## CaCsP (space group P4/nmm)
BEEF-vdW results
directional harmonic mean hole mass ⟨1/mh*⟩⁻¹: 1.340 m_e
G_Hill: 11.71 GPa
E_Hill: 29.52 GPa
elastic stiffness constant C11: 46.28 GPa
elastic stiffness constant C12: 7.27 GPa

## Sr3AsBi (space group Pmmn)
SCAN+rVV10 results
calculated min. direct gap: 1.071 eV

## MnP-type PdSi (space group Pnma), -3.6% biaxial strain in the (100) plane
HSE06 results
wavenumber of the lowest-lying optical phonon at the Brillouin zone centre (negative if imaginary): 97.57 cm⁻¹

## solid hydrogen peroxide (HO) (space group P41212), at 6 GPa
HSE06+D3 results
a: 3.776 Å
unit cell dimension c: 7.297 Å
mass per unit volume: 2.172 g/cm³
average distance from each atom to its closest neighbor: 0.998 Å
minimum distance from H to its nearest neighbors: 0.998 Å
maximum distance from H to its first-shell neighbors: 0.998 Å
measured: HO (solid, P41212) at ambient pressure: density = 1.71 g/cm³ (solid, given as specific gravity); HO (tetragonal, P41212) at ambient pressure: a = 4.03, c = 8.04 Å